The recoil ejection of OH from the surface of non-crystalline SiO$_{2}$ having 1.4 free OH groups per nm² of surface (8.042 eV center-of-mass recoil of OH along the outward normal, with its O atom 0.11 Å below the highest atom and 1 O-Si bond to the substrate, cell area 1.45 nm², T = 0 K, one trajectory) was studied in r2SCAN molecular dynamics (remark: a learned potential made the glass), where its height gain of the OH after 5.78 fs equals 0.54 Å, its height gain of the OH after 12.34 fs equals 1.06 Å, its height gain of the OH after 20.22 fs equals 1.57 Å, its height gain of the OH after 29.21 fs equals 2.00 Å, its height gain of the OH after 44.21 fs equals 2.52 Å and its height gain of the OH after 65.21 fs equals 3.02 Å.
Cl substituting for Cu at the (211) twin boundary in θ-CuAl2 (1.36 solute atoms per nm²) was studied in GGA-PBEsol (remark: not checked against measurements; may include another fault beside the boundary), where its energy of segregation from the same kind of site in bulk CuAl$_{2}$ to the most stable site (negative if bound) equals -0.91 eV.
Within HSE06 on r2SCAN geometries, a Ga atom (bonded to 4 O at 1.84 to 1.90 Å) in non-crystalline InGaZnO$_{4}$ (quenched structure 4, no defects) (remark: such values missed their lab check; a learned potential made the glass) is found to have a ⁷¹Ga quadrupolar coupling constant C_Q of -20.1 MHz.
an O vacancy in amorphous In-Ga oxide (In:Ga = 3:1) (180-atom sample no. 4, Fermi level at the conduction band minimum, against ½O2) was studied in r²SCAN (remark: a learned potential made the glass; not checked against measurements; corrected for the glass's own relaxation; a lower path may be missing), where its ΔE$_{f}$(min) + ΔE$_{m}$(long-range) for charge state +2 equals 2.38 eV.
Within r2SCAN+rVV10//rev-vdW-DF2, TiI4 adspecies on the Al termination of Al3Ti(110) (remark: the same calculation in rev-vdW-DF2 missed its lab check on binding energies; may include the slab's own magnetism) is found to have a free energy of adsorption with harmonic vibrational contributions at 200 °C and 10 Pa of -1.28 eV, a free energy of adsorption with harmonic vibrational contributions at 300 °C and 10 Pa of -1.01 eV and a free energy of adsorption with harmonic vibrational contributions at 400 °C and 10 Pa of -0.73 eV.
the gas-phase dissociative electron attachment e⁻ + TaCl4(OPh) → TaCl3(OPh)⁻ + Cl was studied in PBE0-D3(BJ)//ωB97X-D3(BJ) (remark: not checked against measurements), where its thermodynamic threshold energy at 0 K equals 2.28 eV.
Within scalar-relativistic LDA, an isolated neutral V–Sr atom pair (collision treated classically, repulsive wall only, lowest state found, as a function of relative translational energy) (remark: not checked against measurements) is found to have a transport cross section at 100 eV of 3.96 Å², a transport cross section at 300 eV of 2.44 Å², a transport cross section at 1000 eV of 1.29 Å² and a transport cross section at 3000 eV of 0.636 Å².
the adsorbed Au atom on suspended monolayer GeS with the puckered, black-phosphorus-like structure was studied in HSE (remark: such values missed their lab check), where its E(+/0) - E$_{VBM}$ equals 1.18 eV, its E$_{CBM}$ - E(+/0) equals 1.27 eV, its charge-state transition energy E(+1/0) on the absolute vacuum scale equals -4.41 eV, its E(0/−) - E$_{VBM}$ equals 1.57 eV, its E$_{CBM}$ - E(0/−) equals 0.89 eV and its charge-state transition energy E(0/-1) on the absolute vacuum scale equals -4.02 eV.